Computed values

Q: What does RPBE give for Zn segregated to a substitutional site at the Σ5 (310)[001] STGB in fcc Cu (0.20 nm² of GB area per Zn atom, stretched perpendicular to the GB plane at 0 K, in-plane lattice parameters fixed, bicrystal of 40 sites, 3.6 Å minimum width, GBs 12 Å apart, strain measured from the undoped bicrystal length, tension taken as positive)?
A: The normal stress under 0% tensile strain is -0.6 GPa, the normal stress under 3% tensile strain is 3.5 GPa, the normal stress under 6% tensile strain is 6.6 GPa, the normal stress under 9% tensile strain is 9.4 GPa, the normal stress under 12% tensile strain is 11.6 GPa and the normal stress under 15% tensile strain is 12.6 GPa.